Simulation summary

r²SCAN+rVV10 gives the (100) face of BaNi2GeSi [Amm2] (alternative termination, non-spin-polarized) a surface energy of 1.1 J/m2.
PBE gives the (110) face of Li2PtSn intermetallic [F-43m] a surface energy of 0.8 J/m2.
PBE gives the (100) face of AuBe intermetallic [Pm-3m] (remark: perhaps lowered by a distortion) a surface energy of 1.0 J/m2.
r²SCAN+rVV10 gives the (101) surface of marcasite-type RuP2 [Pnnm] a surface energy of 1.9 J/m2.